First-principles data

the gas-phase reaction of Ir(CH2CHCH2)(CO)3 with H2O giving the oxidative-addition product IrH(CH2CHCH2)(OH)(CO)3 was studied in ωB97X-D3(BJ), where its Ir-H Mayer bond order (new bond in the product) equals 0.83.